Computed values

formula, symmetry, system, theory, result
Pb₂SSe, P4/mmm, uniaxial strain ε = -1% along [001], PBE, volume 28.3 Å³ per atom
layered perovskite strontium orthotitanate, -, under an applied pressure of 5 GPa, PET-OMAD-S (machine-learned potential), lowest optical phonon at the zone centre (negative if imaginary) 125.0 cm⁻¹
HfZr₃S₈, I-42m, -, PBEsol, volume 20.1 Å³ per atom
NiFe₇B₄, Cmm2, -, r²SCAN, net moment 1.35 μB per atom
NbCu₅, P6₃22, -, r²SCAN, energy of formation 0.18 eV per atom
Rb₂FBr, P4/mbm, uniaxial strain ε = -1% along [100], MACE-MPA-0 (machine-learned potential), "energy relative to the unstrained cell 0.278 meV/atom; uniaxial stress, positive in tension -0.278 GPa"
Hf₄N₄SO, Cm, -, PBE, mean electron mass 1.15 electron masses
monoclinic barium bismuthate, C2/m, "+1.5% biaxial strain in (001), no Poisson relaxation", PBEsol, "density of states within about 0.2 eV of the Fermi level 0.039 states/eV per atom; energy relative to the unstrained cell 5.083 meV/atom; mean in-plane stress, positive in tension 3.560 GPa"
Mo₃ReS₄Se₄, P3m1, "+2% biaxial strain in (0001), no Poisson relaxation", LDA, calculated band gap 0.00 eV
L12 LaPb₃, -, "+2% biaxial strain in (001), no Poisson relaxation", r²SCAN, "density of states within about 0.2 eV of the Fermi level 0.653 states/eV per atom; energy relative to the unstrained cell 7.844 meV/atom; mean in-plane stress, positive in tension 1.979 GPa"
AgZn, R-3m, -, rSCAN, density of states within about 0.2 eV of the Fermi level 0.267 states/eV per atom
ScRe5Sn2C2, I4/mmm, -, PBEsol, volume 14.5 Å³ per atom